Calculated properties

LaP5 (space group P21/m), holes
functional: r2SCAN+SOC
remark: The undoped crystal's own electrons and holes change the coefficient by 10 μV/K or more up to 10¹⁸ per cm³ at 300 K, up to 10¹⁹ at 600 K and up to 10²⁰ at 900 K, and the second set's often at heavier doping and lower temperature too. Those values, of which some even have their sign reversed, hang on the gap, and on giving electrons and holes the same relaxation time. r2SCAN usually makes a gap too narrow. HSE06 gives these bands a gap of 0.61 eV
maximum power factor per unit relaxation time (PF/τ) at room temperature: 6.9 ×10¹⁰ W/(m K² s)
maximum power factor per unit relaxation time (PF/τ) at 600 K: 18 ×10¹⁰ W/(m K² s)
maximum power factor per unit relaxation time (PF/τ) at 900 K: 27 ×10¹⁰ W/(m K² s)

CaLaCrSnO6 (space group No. 7)
functional: r2SCAN+U
enthalpy of formation: -2.86 eV atom⁻¹

Sr2CaWO6 (space group P21/c), holes
functional: r2SCAN+SOC
remark: The holes are so heavy that they may hop rather than move in bands, which the calculation assumes
thermopower at 900 K for a doping level of 1e+18 cm⁻³: 907 μV K⁻¹
thermopower at 900 K for a doping level of 1e+19 cm⁻³: 709 μV K⁻¹
thermopower at 900 K for a doping level of 1e+20 cm⁻³: 511 μV K⁻¹
thermopower at 900 K for a doping level of 1e+21 cm⁻³: 313 μV K⁻¹

Sr2DyNbO6 (space group No. 14), T/K = 300
functional: r2SCAN
cubic force at classical thermal amplitudes (% of harmonic): 15
percentage contribution of four-phonon processes to the scattering of heat-carrying phonons: 12
coherences' conductivity κC as a percentage of total lattice thermal conductivity: 17